Relaxed structures from a DFT study of the reaction Si-C + H2S → Si-SH + H-C of one molecule with one Si-C bond in organosilicate glass (SiCOH) with CH2 as a quarter of its bridges (modelled as Si32C16O48H32)

They can include metastable forms, forms that only their symmetry keeps from distorting, and reference structures, such as a clean host or a free molecule. Many lattices were held, and may come from another functional. Learned potentials proposed many of the starting structures, and made any amorphous part.

A cell of the film with the gas or its products, at a minimum along the reaction's path (16 C, 34 H, 48 O, 1 S and 32 Si atoms), relaxed in r2SCAN+rVV10:
131
Lattice="12.08 0.0068 0.0927 0.0092 11.5785 -0.2185 0.0942 -0.2168 11.8765" pbc="T T T"
O 8.541 0.582 0.071
O 8.875 7.191 0.169
H 6.659 4.794 0.387
H 6.228 6.5 0.392
O 2.499 2 0.586
H 10.396 4.8 0.645
H 1.908 9.158 0.567
O 11.261 8.162 0.848
Si 3.446 0.774 1.031
C 6.645 5.692 1.014
Si 1.629 3.268 1.084
H 3.767 6.521 1.078
O 4.934 1.318 1.274
Si 8.363 6.279 1.428
Si 11.489 1.374 1.52
C 1.689 9.174 1.631
Si 8.323 0.889 1.67
O 0.218 2.755 1.674
H 6.751 10.61 1.674
O 7.307 2.178 1.791
O 0.283 0.083 1.901
S 9.878 4.848 1.887
O 0.988 6.479 1.919
Si 0.312 7.98 1.93
H 2.579 8.756 2.122
C 3.872 6.34 2.16
O 2.276 4.111 2.282
Si 1.519 10.848 2.341
C 7.53 11.025 2.334
O 2.887 0.134 2.41
Si 5.782 2.209 2.37
O 5.226 3.731 2.422
Si 5.439 5.352 2.407
C 9.925 1.358 2.476
H 8.28 10.234 2.468
H 4.078 7.322 2.61
Si 2.219 5.683 2.66
H 7.523 8.114 2.765
H 9.779 2.365 2.887
C 8.234 7.294 2.948
H 9.198 7.729 3.218
H 10.092 0.686 3.329
H 10.81 9.092 3.538
C 11.657 8.405 3.689
O 6.027 5.86 3.864
O 1.278 10.685 3.941
C 5.683 1.411 4.028
Si 6.738 11.446 3.982
H 4.682 10.159 4.099
H 4.634 1.171 4.248
H 11.275 7.513 4.204
O 1.896 5.708 4.254
Si 7.526 6.321 4.336
H 6.05 9.083 4.316
O 8.367 4.931 4.63
C 5.646 10.054 4.625
Si 0.83 9.292 4.655
H 5.999 2.151 4.773
O 2.162 8.303 4.771
O 7.987 0.11 5.266
Si 2.072 6.798 5.413
H 7.133 8.278 5.816
C 7.659 7.327 5.869
H 8.729 7.591 5.9
O 7.933 2.626 5.982
Si 8.613 4.104 5.998
H 0.899 1.534 6.119
H 1.083 3.283 6.184
O 10.216 3.859 6.169
O 3.414 6.399 6.207
Si 8.486 1.149 6.392
O 0.763 6.828 6.385
C 0.275 9.669 6.358
Si 5.218 10.017 6.422
O 10.115 1.256 6.5
H 11.416 10.24 6.452
C 0.664 2.422 6.723
O 4.241 11.294 6.725
H 1.052 10.284 6.833
O 4.513 8.634 6.886
Si 10.92 2.616 6.977
O 7.897 4.906 7.217
Si 0.129 8.076 7.249
Si 7.289 6.422 7.418
Si 4.291 7.108 7.365
O 6.508 10.155 7.426
O 5.669 6.318 7.607
O 10.634 7.798 7.616
O 7.95 0.736 7.863
O 3.011 1.697 8.217
Si 3.916 0.366 8.412
Si 1.505 2.302 8.378
Si 6.973 11.315 8.478
O 10.585 2.868 8.558
O 0.997 8.148 8.611
O 10.266 5.465 8.666
O 3.447 7.036 8.736
Si 9.915 7.029 8.859
C 8.088 7.22 8.875
H 7.788 8.275 8.899
H 10.675 10.277 8.923
H 10.093 0.354 9.005
O 1.599 3.797 9.04
O 3.073 10.784 8.969
H 5.754 1.783 9.159
C 5.508 0.722 9.295
O 0.712 1.315 9.393
Si 2.127 7.479 9.544
C 10.481 11.19 9.501
Si 10.292 4.113 9.56
H 7.986 3.458 9.658
O 7.782 10.57 9.682
H 7.727 6.762 9.805
O 10.653 7.595 10.196
Si 1.064 4.611 10.342
O 1.506 6.173 10.268
H 5.37 0.571 10.373
C 8.714 3.766 10.417
Si 2.538 10.306 10.412
Si 11.993 0.307 10.464
O 2.608 8.681 10.537
O 11.544 4.37 10.579
O 0.995 10.738 10.619
Si 9.086 10.804 10.657
H 8.325 4.66 10.905
H 8.793 2.967 11.161
O 3.498 10.991 11.537
O 9.473 9.496 11.562
O 1.689 4.032 11.693
Si 10.143 8.019 11.666
O 11.465 1.094 11.778

A cell of the film after the reaction (16 C, 34 H, 48 O, 1 S and 32 Si atoms), relaxed in r2SCAN+rVV10:
131
Lattice="12.08 0.0068 0.0927 0.0092 11.5785 -0.2185 0.0942 -0.2168 11.8765" pbc="T T T"
O 8.545 0.573 0.079
O 8.966 7.161 0.171
H 6.752 4.8 0.35
H 6.323 6.504 0.374
O 2.535 2.008 0.564
H 2.075 9.148 0.626
H 10.539 4.874 0.77
O 11.338 8.206 0.786
Si 3.454 0.77 1.032
C 6.722 5.684 0.994
H 3.801 6.45 0.962
Si 1.661 3.271 1.068
O 4.954 1.29 1.268
Si 8.424 6.288 1.443
Si 11.501 1.381 1.503
Si 8.34 0.893 1.676
O 0.251 2.751 1.656
C 1.751 9.185 1.662
H 6.768 10.62 1.689
O 7.324 2.183 1.787
O 0.29 0.077 1.864
O 1.03 6.489 1.853
Si 0.361 7.992 1.887
S 9.959 4.901 1.984
C 3.914 6.332 2.052
H 2.59 8.783 2.247
Si 5.793 2.208 2.35
O 2.3 4.118 2.268
Si 1.521 10.866 2.342
O 2.88 0.169 2.424
O 5.238 3.731 2.363
Si 5.474 5.348 2.351
H 4.126 7.337 2.44
C 7.541 11.038 2.353
C 9.944 1.373 2.47
H 8.288 10.246 2.499
Si 2.264 5.702 2.598
H 7.501 8.118 2.743
H 9.796 2.385 2.869
C 8.229 7.318 2.946
H 9.173 7.78 3.244
H 10.116 0.715 3.333
H 10.819 9.065 3.473
C 11.673 8.39 3.637
O 6.025 5.858 3.822
O 1.232 10.706 3.937
C 5.686 1.437 4.02
Si 6.733 11.468 3.992
H 11.293 7.488 4.135
H 4.665 10.196 4.108
H 4.636 1.208 4.246
O 1.958 5.768 4.191
Si 7.509 6.334 4.328
H 6.026 9.109 4.312
O 8.355 4.952 4.643
Si 0.798 9.299 4.638
C 5.63 10.08 4.63
H 6.011 2.185 4.754
O 2.157 8.351 4.788
O 7.972 0.135 5.285
Si 2.086 6.827 5.382
H 7.087 8.291 5.802
C 7.619 7.344 5.862
H 8.687 7.616 5.893
O 7.917 2.652 5.998
Si 8.595 4.131 6.016
H 0.868 1.555 6.11
H 1.066 3.303 6.187
O 10.197 3.894 6.205
O 3.414 6.426 6.196
O 0.759 6.802 6.328
C 0.169 9.629 6.326
Si 8.47 1.176 6.409
Si 5.207 10.036 6.429
H 11.277 10.141 6.391
O 10.098 1.285 6.512
C 0.646 2.44 6.721
O 4.229 11.311 6.735
H 0.885 10.287 6.837
O 4.505 8.655 6.905
Si 10.904 2.642 6.997
O 7.873 4.935 7.229
Si 0.091 8.021 7.207
Si 7.261 6.448 7.421
Si 4.273 7.126 7.371
O 6.501 10.177 7.427
O 5.646 6.332 7.623
O 10.615 7.663 7.579
O 7.938 0.759 7.881
O 2.999 1.711 8.22
Si 3.901 0.379 8.422
Si 1.49 2.31 8.372
Si 6.961 11.33 8.488
O 10.581 2.872 8.581
O 0.975 8.133 8.558
O 3.417 7.038 8.733
O 10.146 5.426 8.812
Si 9.877 7.01 8.877
C 8.059 7.258 8.874
H 7.776 8.317 8.879
H 10.681 10.255 8.942
H 10.079 0.323 8.988
O 1.575 3.804 9.033
O 3.06 10.798 8.981
H 5.74 1.795 9.179
C 5.493 0.732 9.309
O 0.699 1.315 9.381
Si 2.086 7.48 9.524
C 10.472 11.178 9.5
Si 10.261 4.052 9.653
O 7.769 10.581 9.69
H 7.682 6.817 9.807
H 7.9 4.187 10.242
O 10.656 7.654 10.155
H 8.49 2.524 10.29
Si 1.054 4.608 10.346
O 1.459 6.178 10.252
H 5.355 0.574 10.385
Si 2.515 10.308 10.417
Si 11.978 0.315 10.457
O 2.558 8.681 10.523
C 8.739 3.556 10.555
O 11.544 4.333 10.63
O 0.977 10.75 10.624
Si 9.079 10.798 10.663
H 8.826 3.596 11.642
Si 10.182 8.037 11.647
O 9.462 9.491 11.572
O 3.479 10.97 11.553
O 1.726 4.041 11.68
O 11.451 1.114 11.763

A cell of the film with the gas or its products, at a minimum along the reaction's path (16 C, 34 H, 48 O, 1 S and 32 Si atoms), relaxed in r2SCAN+rVV10:
131
Lattice="11.7516 0.0653 0.281 0.067 12.158 -0.0849 0.2799 -0.0834 11.991" pbc="T T T"
Si 5.601 5.704 0.167
H 4.778 8.009 0.204
C 4.519 11.676 0.233
H 5.103 3.324 0.252
O 7.208 6.007 0.259
H 5.127 0.38 0.392
Si 2.776 6.624 0.626
O 1.959 0.675 0.707
C 4.549 7.106 0.786
Si 8.108 7.235 0.832
C 5.206 4.093 1.032
O 7.227 10.444 0.971
Si 1.662 2.206 1.135
O 1.703 7.7 1.241
O 0.126 10.895 1.201
O 2.646 5.268 1.546
O 9.413 6.678 1.617
Si 10.271 11.145 1.634
H 6.057 3.792 1.657
H 4.736 7.328 1.841
H 9.336 1.294 1.879
O 0.233 2.241 1.858
O 7.144 8.005 1.914
Si 4.192 11.039 1.944
O 2.848 2.733 2.106
Si 3.679 4.135 2.087
O 2.663 10.538 2.057
Si 6.715 9.537 2.218
O 5.128 9.75 2.337
O 9.749 9.861 2.52
Si 1.12 10.751 2.504
C 9.789 0.584 2.584
Si 1.124 7.815 2.759
O 4.444 0.022 3.141
Si 10.015 6.534 3.131
O 11.595 6.903 3.173
O 0.684 9.32 3.163
Si 11.29 1.414 3.347
H 9.032 0.375 3.352
O 4.117 4.445 3.628
O 9.833 4.975 3.58
O 7.429 9.915 3.63
C 0.74 0.038 3.69
O 2.341 7.424 3.753
H 1.684 0.54 3.94
Si 8.988 9.452 3.899
C 9.093 7.648 4.287
H 8.065 7.268 4.361
H 0.391 2.807 4.647
H 0.419 11.833 4.568
Si 4.581 0.493 4.678
O 4.153 2.061 4.74
C 11.085 2.593 4.772
H 4.958 6.69 4.755
H 7.028 0.746 4.925
Si 4.675 3.57 4.87
O 6.304 3.584 4.89
Si 10.122 4.152 4.959
O 9.543 10.336 5.144
Si 2.624 7.085 5.308
H 9.562 7.512 5.271
H 6.522 11.321 5.356
C 6.228 0.237 5.477
O 3.538 11.878 5.526
O 1.784 5.723 5.605
H 10.824 1.995 5.657
O 8.74 3.788 5.721
C 4.418 6.951 5.676
O 10.923 5.214 5.922
H 4.787 7.933 5.997
Si 7.213 3.811 6.256
O 4.227 4.225 6.285
O 2.035 8.234 6.32
Si 0.523 5.287 6.522
H 7.178 6.278 6.523
O 11.227 8.912 6.638
Si 10.154 10.129 6.63
Si 4.848 5.628 6.902
C 6.701 5.429 7.031
O 10.942 11.512 6.99
Si 3.173 0.265 7.117
O 2.064 1.444 7.056
O 0.898 3.822 7.08
Si 6.17 0.824 7.253
Si 0.71 8.278 7.261
C 6.954 2.481 7.542
H 7.985 9.291 7.465
O 4.583 0.829 7.699
Si 0.984 2.401 7.783
C 0.302 6.568 7.841
C 8.852 9.8 7.906
O 2.68 11.206 7.929
O 11.263 1.772 8.03
H 7.951 2.277 7.964
H 7.03 5.454 8.078
O 6.965 11.911 8.184
O 4.112 5.863 8.345
H 4.142 8.695 8.288
Si 10.886 0.256 8.43
H 6.381 2.933 8.366
O 0.999 9.273 8.518
H 1.007 6.327 8.649
H 11.045 6.59 8.551
H 9.295 9.083 8.613
H 5.264 10.181 8.848
Si 8.264 11.259 8.885
S 5.272 8.844 9
Si 1.579 10.715 9.027
O 9.405 0.204 9.077
O 0.327 11.766 9.072
O 1.375 2.607 9.325
O 3.707 3.712 9.86
Si 4.01 5.315 9.875
Si 2.621 2.618 10.334
O 3.317 1.152 10.414
H 2.551 7.214 10.356
O 7.88 10.815 10.404
O 5.48 5.487 10.565
H 8.235 8.004 10.575
H 3.092 9.785 10.635
H 1.728 5.696 10.73
C 2.351 10.596 10.68
C 2.688 6.223 10.817
H 9.89 8.164 11.164
C 8.838 8.313 11.441
H 1.585 10.286 11.404
Si 3.207 12.075 11.416
H 5.329 10.839 11.631
Si 8.543 10.13 11.722
O 1.992 3.022 11.774
O 9.914 10.909 12.13

A cell of the film with the gas or its products, at a minimum along the reaction's path (16 C, 34 H, 48 O, 1 S and 32 Si atoms), relaxed in r2SCAN+rVV10:
131
Lattice="11.7516 0.0653 0.281 0.067 12.158 -0.0849 0.2799 -0.0834 11.991" pbc="T T T"
Si 2.85 6.504 0.414
C 4.625 6.968 0.516
H 5.619 0.125 0.616
O 2.313 0.621 0.572
Si 8.164 7.079 0.613
C 5.287 3.956 0.794
O 7.288 10.261 0.847
O 1.772 7.572 1.036
Si 1.78 2.066 1.081
O 0.156 10.89 1.212
H 6.151 3.636 1.391
O 2.768 5.172 1.375
O 9.426 6.486 1.438
C 5.199 0.209 1.61
H 4.833 7.167 1.572
H 4.598 1.116 1.693
O 7.166 7.797 1.699
Si 10.298 11.072 1.653
O 0.361 1.928 1.795
O 2.76 10.558 1.768
Si 3.803 4.04 1.908
H 9.367 1.213 2.02
O 2.922 2.675 2.039
Si 6.707 9.316 2.019
O 5.119 9.519 2.073
Si 4.294 10.929 2.181
H 6.041 0.317 2.31
O 9.778 9.729 2.441
Si 1.257 10.666 2.404
Si 1.193 7.673 2.554
C 9.835 0.466 2.676
Si 10.044 6.396 2.947
O 11.613 6.826 2.954
O 0.866 9.195 2.99
Si 11.403 1.241 3.363
O 4.336 4.299 3.426
O 9.886 4.829 3.391
H 9.121 0.248 3.48
O 2.381 7.192 3.543
O 7.365 9.683 3.458
C 0.932 12.029 3.612
O 4.229 11.309 3.745
Si 8.931 9.294 3.76
H 1.783 0.398 3.983
C 9.119 7.494 4.128
H 8.107 7.078 4.239
O 4.263 1.822 4.399
H 0.53 2.84 4.474
Si 4.786 3.327 4.644
H 4.941 6.658 4.613
H 0.563 11.591 4.55
C 11.24 2.548 4.68
O 6.406 3.284 4.774
Si 10.171 4.049 4.797
Si 4.463 0.282 4.917
O 9.351 10.256 4.992
H 6.904 0.513 5.086
Si 2.6 6.975 5.13
H 9.622 7.369 5.096
O 1.759 5.632 5.497
C 4.379 6.813 5.545
H 11.053 2.018 5.624
O 8.81 3.64 5.574
C 6.111 0.083 5.709
O 10.884 5.208 5.715
H 6.37 11.162 5.693
O 3.263 -0.017 5.945
O 4.258 3.992 6.031
H 4.734 7.757 5.978
O 1.936 8.192 6.005
Si 7.283 3.644 6.127
H 7.117 6.116 6.212
Si 0.438 5.306 6.37
O 11.179 9.059 6.426
Si 10.017 10.187 6.455
Si 4.82 5.409 6.674
O 10.671 11.662 6.716
C 6.689 5.284 6.788
O 0.738 3.881 7.035
Si 0.645 8.31 6.982
H 7.89 9.328 7.325
Si 6.114 0.827 7.411
O 1.998 1.629 7.44
Si 3.106 0.46 7.466
C 7.072 2.411 7.519
H 8.088 2.117 7.822
H 7.028 5.402 7.826
C 8.766 9.814 7.773
O 4.564 1.011 7.934
O 11.099 1.846 7.942
Si 0.76 2.548 7.877
C 11.916 6.708 7.883
O 4.079 5.595 8.117
O 2.653 11.284 8.116
Si 10.707 0.31 8.211
H 10.883 6.699 8.252
O 0.99 9.245 8.257
H 6.671 2.967 8.38
H 9.216 9.067 8.443
O 6.827 11.887 8.36
H 0.817 6.434 8.461
Si 8.209 11.226 8.846
O 9.273 0.246 8.942
Si 1.382 10.671 8.901
O 11.884 11.771 9.046
O 0.952 2.927 9.436
O 3.533 3.564 9.745
Si 3.973 5.136 9.668
O 2.744 1.086 10.105
H 2.666 7.142 10.167
Si 2.312 2.645 10.26
O 5.47 5.264 10.313
H 8.549 7.952 10.382
O 8.009 10.714 10.36
H 5.47 11.937 10.361
H 1.724 5.688 10.503
C 2.722 6.135 10.609
C 1.703 10.608 10.679
S 4.701 10.892 10.698
H 2.132 9.669 11.045
Si 2.895 11.952 11.044
H 10.113 8.083 11.188
H 0.751 10.752 11.186
C 9.033 8.22 11.331
Si 8.669 10.019 11.658
O 1.935 2.964 11.79
Si 5.938 5.472 11.883
O 7.544 5.82 11.918
H 5.137 7.8 11.947
H 5.42 3.105 12.012
O 9.976 10.875 12.127

A cell of the film after the reaction (16 C, 34 H, 48 O, 1 S and 32 Si atoms), relaxed in r2SCAN+rVV10:
131
Lattice="11.7516 0.0653 0.281 0.067 12.158 -0.0849 0.2799 -0.0834 11.991" pbc="T T T"
Si 2.849 6.51 0.416
C 4.625 6.973 0.515
H 5.608 0.153 0.602
O 2.309 0.621 0.571
Si 8.167 7.076 0.61
C 5.286 3.961 0.809
O 7.305 10.266 0.843
O 1.776 7.581 1.04
Si 1.775 2.067 1.075
O 0.168 10.887 1.213
H 6.148 3.65 1.414
O 2.764 5.177 1.375
O 9.432 6.488 1.434
C 5.204 0.224 1.604
H 4.833 7.177 1.569
Si 10.309 11.063 1.644
H 4.602 1.128 1.706
O 7.172 7.8 1.693
O 0.354 1.932 1.788
O 2.771 10.567 1.777
Si 3.795 4.045 1.913
H 9.366 1.2 2.007
O 2.915 2.678 2.035
Si 6.718 9.321 2.013
O 5.13 9.527 2.061
Si 4.307 10.938 2.176
H 6.057 0.325 2.292
O 9.79 9.72 2.434
Si 1.267 10.672 2.408
Si 1.198 7.68 2.558
C 9.837 0.457 2.664
Si 10.049 6.399 2.945
O 11.616 6.835 2.955
O 0.878 9.202 2.999
Si 11.399 1.241 3.355
O 4.318 4.304 3.435
O 9.893 4.833 3.39
H 9.122 0.235 3.467
O 2.385 7.194 3.546
O 7.375 9.688 3.451
C 0.935 12.038 3.61
O 4.263 11.314 3.741
Si 8.939 9.292 3.753
H 1.783 0.413 3.981
C 9.118 7.492 4.123
H 8.105 7.079 4.226
O 4.258 1.826 4.413
H 0.519 2.829 4.48
H 0.565 11.603 4.549
H 4.948 6.705 4.639
C 11.227 2.542 4.676
Si 4.776 3.335 4.652
O 6.397 3.297 4.776
Si 10.169 4.051 4.796
Si 4.477 0.284 4.92
O 9.367 10.255 4.983
H 6.911 0.549 5.094
Si 2.594 6.978 5.135
H 9.616 7.364 5.094
O 1.759 5.63 5.496
H 11.031 2.007 5.615
O 8.803 3.65 5.571
C 4.37 6.833 5.566
C 6.125 0.1 5.713
O 10.885 5.203 5.72
H 6.399 11.181 5.687
O 3.346 12.121 5.859
O 4.255 4.003 6.04
H 4.701 7.775 6.023
O 1.915 8.19 6.005
Si 7.277 3.657 6.127
H 7.112 6.13 6.212
Si 0.442 5.294 6.372
O 11.147 9.019 6.446
Si 10.009 10.171 6.456
Si 4.817 5.42 6.682
O 10.687 11.634 6.724
C 6.687 5.298 6.789
O 0.751 3.861 7.018
Si 0.631 8.293 6.993
H 7.85 9.36 7.294
Si 6.115 0.839 7.417
O 1.994 1.603 7.432
Si 3.111 0.442 7.463
C 7.067 2.428 7.523
H 8.083 2.138 7.831
H 7.028 5.415 7.826
C 8.735 9.817 7.757
O 4.561 1.01 7.933
O 11.098 1.835 7.927
Si 0.762 2.531 7.864
C 11.927 6.686 7.898
O 4.078 5.601 8.126
O 2.662 11.263 8.114
Si 10.715 0.298 8.209
H 10.9 6.668 8.282
O 0.972 9.241 8.259
H 6.661 2.986 8.381
H 9.16 9.049 8.419
O 6.826 11.906 8.375
H 0.843 6.412 8.465
Si 8.206 11.228 8.842
O 9.28 0.237 8.937
Si 1.384 10.664 8.901
O 11.898 11.778 9.052
O 0.95 2.912 9.423
O 3.526 3.562 9.74
Si 3.969 5.133 9.674
O 2.746 1.078 10.103
H 2.663 7.139 10.166
Si 2.308 2.638 10.252
O 5.465 5.255 10.322
H 8.526 7.948 10.378
O 8.016 10.71 10.356
H 5.483 11.909 10.381
H 1.72 5.688 10.511
C 2.718 6.134 10.614
C 1.706 10.6 10.679
S 4.697 10.874 10.711
H 2.137 9.661 11.044
Si 2.895 11.947 11.046
H 10.105 8.067 11.158
H 0.753 10.739 11.184
C 9.028 8.212 11.319
Si 8.681 10.013 11.65
O 1.929 2.96 11.781
Si 5.936 5.472 11.89
O 7.544 5.815 11.922
H 5.137 7.803 11.943
H 5.429 3.104 12.031
O 9.997 10.858 12.115

A cell of the film with the gas or its products, at a minimum along the reaction's path (16 C, 34 H, 48 O, 1 S and 32 Si atoms), relaxed in r2SCAN+rVV10:
131
Lattice="11.8382 0.1619 0.2626 0.1612 11.999 0.07 0.2624 0.0721 12.0268" pbc="T T T"
C 9.465 9.207 0.295
O 8.159 4.128 0.492
O 4.83 1.49 0.834
H 9.869 10.103 0.788
H 1.429 1.047 0.873
O 8.405 6.673 0.96
O 2.392 9.92 1.006
H 7.469 11.59 1.051
H 4.155 3.927 1.391
Si 8.566 8.176 1.59
Si 5.932 9.758 1.553
H 7.325 2.542 1.738
Si 8.109 5.241 1.677
C 6.734 11.399 1.843
O 7.062 8.673 1.967
H 1.129 4.906 2.136
Si 5.649 0.95 2.152
O 6.649 5.181 2.373
C 4.12 4.124 2.47
H 10.345 4.875 2.505
H 2.519 7.438 2.485
O 4.617 9.581 2.485
Si 3.002 9.744 2.491
C 6.731 2.345 2.638
H 3.953 5.211 2.574
H 0.284 3.515 2.837
H 7.334 11.214 2.751
O 2.37 1.762 2.909
C 1.068 4.26 3.021
C 9.378 5.025 3.005
H 1.13 8.355 3.05
H 10.558 8.417 2.989
H 12.032 12.154 3.014
Si 5.862 3.928 3.135
C 9.523 8.111 3.195
C 2.218 8.246 3.168
Si 2.665 3.346 3.288
O 2.6 11.102 3.288
O 4.642 0.603 3.408
H 7.434 2.048 3.422
H 9.195 4.118 3.598
Si 3.05 0.512 3.73
S 10.973 11.861 3.787
H 9.115 8.89 3.854
Si 9.669 6.498 4.127
Si 0.656 5.241 4.524
H 11.698 11.016 4.54
O 11.228 6.402 4.619
O 3.044 3.367 4.883
O 1.941 6.14 4.933
Si 2.494 7.657 4.875
C 6.067 4.177 4.986
H 6.935 0.838 5.119
H 7.037 4.697 5.053
H 5.317 4.91 5.324
O 4.068 7.618 5.283
C 2.662 0.67 5.509
O 8.724 6.457 5.472
H 1.575 0.537 5.603
H 8.287 1.856 5.631
O 0.355 4.21 5.747
O 1.709 8.619 5.915
H 8.949 10.725 5.876
C 7.321 1.439 5.954
Si 3.146 2.322 6.131
H 3.292 11.855 6.133
O 6.533 7.698 6.156
Si 6.164 2.851 6.298
Si 5.001 8.036 6.526
O 4.669 2.303 6.675
Si 7.921 7.088 6.73
O 4.801 9.608 6.844
H 10.028 11.701 6.848
C 9.143 11.044 6.913
Si 1.002 4.06 7.217
Si 7.617 0.226 7.322
O 2.14 2.912 7.269
Si 0.943 8.994 7.279
O 11.196 9.119 7.252
O 8.747 8.275 7.436
O 6.769 3.507 7.667
O 1.677 5.461 7.687
O 1.351 10.518 7.677
O 6.347 11.504 7.665
Si 9.717 9.519 7.795
O 7.599 5.984 7.868
O 4.563 7.235 7.856
Si 5.092 10.616 8.084
O 3.755 11.482 8.35
O 11.641 3.875 8.509
O 1.336 7.94 8.454
O 8.067 0.937 8.726
Si 6.9 4.751 8.661
Si 2.217 11.237 8.859
Si 1.607 6.424 8.994
O 1.489 0.717 9.181
O 5.413 5.158 9.187
Si 4.597 6.545 9.313
H 3.934 2.329 9.435
O 9.855 9.698 9.416
O 5.413 9.816 9.438
O 3.051 6.344 9.76
O 7.779 4.338 9.944
Si 11.672 4.17 10.113
H 11.193 6.539 10.193
H 2.765 9.262 10.213
Si 7.7 0.777 10.289
C 2.132 10.149 10.329
C 12.11 5.962 10.386
O 5.358 7.443 10.425
O 7.638 8.834 10.418
H 1.098 9.796 10.437
O 6.105 0.793 10.514
Si 1.83 1.671 10.494
C 3.613 2.224 10.48
O 0.925 3.022 10.515
Si 6.033 8.9 10.602
O 10.232 3.809 10.712
Si 8.908 9.804 10.741
H 3.67 3.226 10.924
O 8.439 11.36 10.911
O 8.361 2.005 11.113
Si 8.683 3.597 11.053
H 0.541 5.974 11.173
Si 4.737 1.059 11.351
O 4.154 11.626 11.594
Si 2.635 11.069 11.822
H 0.36 0.375 11.972
C 1.437 0.595 11.968
H 10.603 8.662 12.064
O 5.73 9.49 12.06

A cell of the film with the gas or its products, at a minimum along the reaction's path (16 C, 34 H, 48 O, 1 S and 32 Si atoms), relaxed in r2SCAN+rVV10:
131
Lattice="11.8382 0.1619 0.2626 0.1612 11.999 0.07 0.2624 0.0721 12.0268" pbc="T T T"
C 1.079 0.132 0.085
H 0.186 11.834 0.07
O 7.944 4.122 0.414
H 9.924 10.067 0.713
O 4.973 1.393 0.846
O 8.429 6.649 0.826
H 2.017 4.469 0.954
O 2.478 9.567 1.043
H 1.233 0.624 1.05
H 4.524 3.839 1.214
H 7.564 11.449 1.181
H 0.661 3.525 1.543
Si 8.609 8.138 1.485
Si 8.101 5.243 1.581
Si 5.971 9.675 1.591
H 7.462 2.43 1.744
C 1.5 4.147 1.867
O 7.113 8.581 1.924
C 6.793 11.294 1.946
Si 5.752 0.882 2.195
C 4.35 3.987 2.287
H 1.121 5.059 2.339
H 10.398 4.99 2.411
H 4.115 5.062 2.394
O 6.731 5.196 2.432
O 4.687 9.381 2.538
O 2.485 1.615 2.62
H 2.465 7.277 2.602
Si 3.069 9.533 2.553
C 6.876 2.27 2.657
Si 2.79 3.223 2.868
C 9.402 5.049 2.873
H 10.63 8.258 2.868
H 7.339 11.085 2.882
Si 5.996 3.864 3.114
C 9.565 8.089 3.078
H 1.147 8.271 3.161
O 2.699 10.976 3.195
C 2.223 8.091 3.305
O 4.701 0.563 3.424
H 7.579 1.972 3.441
H 11.508 3.442 3.418
H 9.253 4.124 3.44
Si 3.08 0.427 3.59
H 9.236 8.935 3.696
Si 9.556 6.506 4.051
O 2.931 3.366 4.501
S 11.603 3.35 4.745
O 11.081 6.434 4.654
O 1.741 5.856 4.857
C 6.102 4.116 4.963
Si 0.258 5.207 5.023
Si 2.385 7.363 4.976
H 6.77 0.78 5.096
H 7.098 4.573 5.079
H 5.383 4.905 5.238
H 1.444 0.548 5.329
C 2.531 0.692 5.312
O 8.547 6.484 5.345
O 3.938 7.258 5.451
H 8.109 1.788 5.652
Si 2.962 2.395 5.812
H 8.812 10.596 5.805
C 7.146 1.348 5.958
O 1.619 8.244 6.095
H 3.136 11.95 6.053
O 6.399 7.688 6.2
Si 6.008 2.795 6.268
O 4.444 2.374 6.471
Si 4.858 7.876 6.627
Si 7.8 7.033 6.681
H 9.903 11.596 6.742
C 9.03 10.927 6.833
O 1.892 2.994 6.871
O 11.86 5.147 6.864
O 4.555 9.446 6.887
O 11.124 8.964 7.283
Si 7.641 12.088 7.346
O 8.667 8.162 7.441
Si 0.848 8.749 7.415
Si 1.012 4.129 7.56
O 6.228 11.316 7.582
O 6.522 3.402 7.699
O 7.459 5.857 7.739
Si 9.638 9.427 7.752
O 1.305 10.271 7.79
O 4.531 7.134 8.018
Si 4.956 10.486 8.076
O 2.017 5.203 8.224
O 3.654 11.403 8.36
Si 6.806 4.669 8.634
O 1.155 7.698 8.636
O 7.926 0.792 8.684
O 11.854 3.639 8.898
Si 2.155 11.068 8.94
O 1.383 0.519 9.336
O 5.396 5.095 9.342
O 9.812 9.731 9.35
Si 1.669 6.319 9.358
Si 4.624 6.507 9.501
O 5.316 9.726 9.453
H 3.732 2.176 9.591
O 7.848 4.288 9.799
O 3.114 6.481 10.108
H 2.872 9.085 10.197
Si 7.598 0.712 10.26
O 7.637 8.872 10.357
C 2.211 9.938 10.381
O 5.999 0.655 10.486
Si 11.716 3.988 10.473
C 0.387 5.609 10.517
O 5.493 7.387 10.535
H 1.2 9.53 10.518
C 3.466 2.032 10.649
Si 6.049 8.894 10.621
Si 1.705 1.389 10.726
H 11.296 6.353 10.679
Si 8.908 9.824 10.696
O 10.185 3.769 10.889
O 8.43 11.363 10.943
O 8.233 1.983 11.034
O 0.766 2.706 10.965
Si 8.604 3.562 11.016
H 3.498 3.026 11.115
Si 4.701 0.914 11.439
H 0.717 5.736 11.556
O 4.135 11.495 11.8
H 10.622 8.634 11.95
Si 2.663 10.792 11.927
O 5.792 9.511 12.074
C 9.761 9.259 12.236
